DFT results

[r2SCAN+rVV10] calcium aluminum arsenide Ca3Al2As4 (Pnnm): net magnetization = 0.00 Bohr magnetons per atom